First-principles data

| formula | case | functional | remark | result |
|---|---|---|---|---|
| Al(Me-amd)(CH3) adsorbed on Ru(0001) | Me-amd: N,N'-dimethylacetamidinate | RPBE//rev-vdW-DF2 | the same calculation in rev-vdW-DF2 missed its lab check | E_form using solid Al and CH4, NH3 and H2 gases as references 4.43 eV |
| adsorbed Ir(CH3C(O)CC(CH3)O)(CO)2 on the (111) surface of iridium | - | rev-vdW-DF2 | this method missed its lab check | E_form using solid Ir and CH4, H2O and H2 gases as references 7.03 eV |
| Mo(CH3)Cl4/Mo(321) | - | rev-vdW-DF2 | this method missed its lab check; some starts fell apart, so it may be short-lived | E_form using solid Mo and CH4, HCl and H2 gases as references -5.67 eV |
| one N atom replacing one O atom in a-InGaZnO4 | O position with first-shell Ga at 1.89, 1.89 Å and In at 2.20 Å in the undefected host, EF at the CB minimum, (1/2)N2 and (1/2)O2 as energy references | HISS | a learned potential made the glass; not checked against measurements, and a related check on crystals missed; one site in one model | defect formation energy, q = +1 5.86 eV; defect formation energy, q = -1 3.57 eV |